{"compound": "tetragonal Sr2CoPdN", "space_group": "P4/mmm", "method": "DFT (r2SCAN)", "interband ε2 (3 eV)": 10, "interband ε2 (5 eV)": 3.0}
{"compound": "rhombohedral La2Ge2Te", "space_group": "R-3m", "method": "r2SCAN+rVV10", "formation energy [eV/atom]": -1.3}
{"compound": "tetragonal MgFe2Rh4Al", "space_group": "P4/mmm", "method": "DFT (r2SCAN)", "volume [Å³/atom]": 14}
{"compound": "rhombohedral Y4Ir2Ga", "space_group": "R-3m", "method": "DFT (r2SCAN)", "field gradient Vzz (Ga) [×10²¹ V/m²]": -0.78, "field gradient's asymmetry (Ga)": 0.00, "quadrupole coupling size (Ga) [MHz]": 3.22, "highest NQR line (Ga) [MHz]": 1.61}